DFT results

(100)-oriented YTi<sub>4</sub>N<sub>6</sub> surface [Cmcm, #63], YTi<sub>4</sub>N<sub>6</sub> termination above YTi<sub>4</sub>N<sub>6</sub>
functional: r²SCAN
E<sub>vac</sub> − E<sub>F</sub>: 3.27 eV

V<sub>0.75</sub>Mn<sub>0.25</sub>O<sub>2</sub> [Pmma, #51], random alloy
functional: r2SCAN+U
volume: 9.7 Å³ per atom

(10-10)-oriented MnCu<sub>4</sub>In surface [P6<sub>3</sub>mc, #186], MnCuIn termination above 2 Cu
functional: r²SCAN
outward shift δz of outer Mn atoms with respect to mid-slab: -0.21 angstrom
outward shift δz of outer In atoms with respect to mid-slab: 0.01 angstrom
outward shift δz of outer Cu atoms with respect to mid-slab: -0.01 angstrom

TaOI2 [C2/m], S on O's site, in equilibrium with the phases into which the crystal would decompose
functional: r2SCAN+rVV10 with HSE06 band edges
formation energy at the VBM for charge state 0: 2.22 eV
formation energy at the VBM for charge state -1: 3.81 eV
formation energy at the VBM for charge state -2: 5.99 eV

(010)-oriented Ti<sub>3</sub>SnC surface [Cmcm, #63], Sn termination above 2 Ti
functional: r²SCAN
outward shift δz of outer Sn atoms with respect to mid-slab: 0.07 angstrom

(100)-oriented PdH<sub>2</sub>S<sub>4</sub>O<sub>14</sub> surface [P2<sub>1</sub>/c, #14], H termination above O
functional: r2SCAN+rVV10
μ<sub>loc</sub> (topmost Pd atoms): 1.40 μB

α-YSF [P4/nmm], (001) surface, ending in S over Y
functional: r²SCAN
outward shift δz of outer S atoms with respect to mid-slab: 0.08 angstrom

(110)-oriented Ca<sub>2</sub>Ti<sub>3</sub>O<sub>8</sub> surface [C2/m, #12], O termination above O and CaTi, from the bulk band edges
functional: r²SCAN
electron affinity: 3.19 eV

barium hydroxybromide (Ba(OH)Br) [Pnma, #62], nitrogen atom occupying an oxygen lattice site (NO)
functional: r2SCAN with HSE06 band edges
(+1/+2) double donor level above the valence band: 1.40 eV
(+1/+2) double donor level below the conduction band: 4.35 eV
(0/+1) donor level above the valence band: 2.41 eV
(0/+1) donor level below the conduction band: 3.34 eV
(-1/0) acceptor level above the valence band: 3.26 eV
(-1/0) acceptor level below the conduction band: 2.49 eV

sinoite (disilicon dinitride oxide), nitrogen-vacancy pair (NO–VO)
functional: HSE
association energy (isolated defects minus complex) for (N<sub>O</sub>-V<sub>O</sub>)<sup>+2</sup> formed from N<sub>O</sub><sup>0</sup> + V<sub>O</sub><sup>+2</sup>: 0.06 eV
association energy (isolated defects minus complex) for (N<sub>O</sub>-V<sub>O</sub>)<sup>+1</sup> formed from N<sub>O</sub><sup>0</sup> + V<sub>O</sub><sup>+1</sup>: 0.89 eV
association energy (isolated defects minus complex) for (N<sub>O</sub>-V<sub>O</sub>)<sup>0</sup> formed from N<sub>O</sub><sup>0</sup> + V<sub>O</sub><sup>0</sup>: 0.01 eV
association energy (isolated defects minus complex) for (N<sub>O</sub>-V<sub>O</sub>)<sup>-1</sup> formed from N<sub>O</sub><sup>-1</sup> + V<sub>O</sub><sup>0</sup>: 0.04 eV
association energy (isolated defects minus complex) for (N<sub>O</sub>-V<sub>O</sub>)<sup>-2</sup> formed from N<sub>O</sub><sup>-1</sup> + V<sub>O</sub><sup>-1</sup>: -0.46 eV

β-silicon nitride, carbon-oxygen pair (C<sub>N</sub>–O<sub>i</sub>)
functional: r²SCAN
remark: the host may rearrange around C_N–O_i(-3)
metastable (-3/-2) triple acceptor level above the valence band: 2.81 eV

Ba3Mg2Sb4 [C2/m], (11-2) surface, ending in Mg over Sb
functional: r2SCAN+rVV10
isotropic surface stress f (tensile positive): 0.4 N/m

C20H44Li2N4 [P-1], N vacancy, site 2i at 0.11 0.59 0.21
functional: r2SCAN+rVV10 with HSE06 band edges
remark: further charges may be stable
ZPL for capture of a valence-band hole (initial charge state -1): 2.63 eV
structural relaxation energy after a defect of charge -1 captures a hole: 1.15 eV
luminescence band maximum for radiative capture of a hole by the defect with charge -1: 1.48 eV
FWHM at 300 K of the luminescence from hole capture by a centre of charge -1: 0.69 eV

(0001)-oriented CaCrF<sub>6</sub> surface [R-3, #148], half a layer of Ca termination above 3 F, from the bulk band edges
functional: HSE
ionization energy: 10.28 eV

BiScTe3 [R3m], F on Te's site, site 3a at 0 0 0.82, in the growth that favours it most
functional: r2SCAN+rVV10 with HSE06 band edges
midgap formation energy: 1.60 eV

Zn<sub>5</sub>Te<sub>4</sub>S [Imm2, #44], aluminum atom occupying a zinc lattice site (AlZn), 4d position, fractional coordinates 0, 0.41, 0.05, optimal growth conditions for forming this defect
functional: r2SCAN+rVV10 with HSE06 band edges
midgap formation energy: 0.61 eV

wurtzite AlN [P63mc], Hf on Al's site next to Ti on Al's site
functional: HSE
association energy (isolated defects minus complex) for p-type limit, E<sub>F</sub> = E<sub>v</sub>: -0.51 eV
association energy (isolated defects minus complex) for E<sub>F</sub> = E<sub>v</sub> + E<sub>g</sub>/2: -0.51 eV
association energy (isolated defects minus complex) for n-type limit, E<sub>F</sub> = E<sub>c</sub>: 0.76 eV
association energy (isolated defects minus complex) for neutral defects: 1.00 eV

m-zirconium dioxide, calcium-lanthanum pair (CaZr–LaZr)
functional: HSE
remark: the host may rearrange around Ca_Zr–La_Zr(-1); the host may rearrange around Ca_Zr(0)
association energy (isolated defects minus complex) for (Ca<sub>Zr</sub>-La<sub>Zr</sub>)<sup>-1</sup> formed from Ca<sub>Zr</sub><sup>0</sup> + La<sub>Zr</sub><sup>-1</sup>: 0.72 eV

Mg2TeSe [I-42d], (001) surface, ending in half a plane of Mg over TeSe, from the bulk band edges
functional: r2SCAN+rVV10
electron affinity: 3.65 eV

ZrCu2P2 [P-3m1], (10-12) surface, ending in P over Cu
functional: r²SCAN
surface energy σ: 0.89 J/m2

Cu2HgSnTe4 [I-42m], Mg on Cu's site
functional: r2SCAN+rVV10 with HSE06 band edges
remark: further charges may be stable
(0/+1) donor level above the valence band: 0.38 eV
(0/+1) donor level below the conduction band: 0.01 eV

FeTi<sub>4</sub>S<sub>8</sub> [C2/m, #12], Fe and Ti on each other's sites, charge: 0
functional: r²SCAN
formation energy of a pair of neighbouring anti-site defects: 0.69 eV

La3AgSiSe7 [P63], La vacancy
functional: r2SCAN with HSE06 band edges
remark: further charges may be stable
unpaired-spin count for q = +1: 0.00
unpaired-spin count for q = -2: 1
unpaired-spin count for q = -3: 0.00

MgSi<sub>0.75</sub>Ge<sub>0.25</sub>N<sub>2</sub> [Pna2<sub>1</sub>, #33], random alloy
functional: r²SCAN
volume: 10.9 Å³ per atom

sodium zirconium chloride (Na<sub>2</sub>ZrCl<sub>6</sub>) [R-3, #148]
functional: r2SCAN+rVV10
first-neighbor distance r(Zr–Cl): 2.48 angstrom
first-neighbor distance r(Na–Cl): 2.77 angstrom

Zn<sub>3</sub>Ta<sub>2</sub>O<sub>8</sub> [C2/c, #15], neutral vacancy on the oxygen sublattice (VO), Wyckoff position 8f (0.2, 0.38, 0.35), in the O-rich limit
functional: r²SCAN
unrelaxed formation energy E<sub>f</sub>: 5.99 eV
change in net magnetisation: 0.0 μB

(10-10)-oriented Cs<sub>3</sub>Cr<sub>2</sub>Br<sub>9</sub> surface [P6<sub>3</sub>/mmc, #194], half a layer of Cs termination above Br, from the bulk band edges
functional: r2SCAN+U+rVV10
electron affinity: 3.99 eV

Zn<sub>2</sub>GaPN<sub>4</sub> [I-4, #82], vacancy on the nitrogen sublattice (VN)
functional: r2SCAN with HSE06 band edges
remark: further charges may be stable
unpaired-spin count for q = +3: 0.00
unpaired-spin count for q = +1: 0.00
unpaired-spin count for q = 0: 1
unpaired-spin count for q = -1: 0.00

TaSb [P4/nmm, #129]
functional: r2SCAN+rVV10
formation energy from the elements: -0.12 eV/atom

CuCdGaS<sub>3</sub> [Cm, #8], vacancy on the copper sublattice (VCu)
functional: r2SCAN with HSE06 band edges
remark: further charges may be stable
unpaired-spin count for q = 0: 1
unpaired-spin count for q = -1: 0.00

K2Mn3S4 [P2/c], (100) surface, ending in half a plane of K over 2 S, from the bulk band edges
functional: HSE
electron affinity: -0.30 eV

K<sub>2</sub>AgAs<sub>3</sub>Se<sub>6</sub> [P2<sub>1</sub>/c, #14], strontium atom occupying a silver lattice site (SrAg), at the defect's most favorable μ limit
functional: r2SCAN+rVV10 with HSE06 band edges
remark: further charges may be stable
formation energy at the VBM for charge state +1: 0.49 eV
formation energy at the VBM for charge state 0: 1.86 eV
formation energy at the VBM for charge state -1: 3.23 eV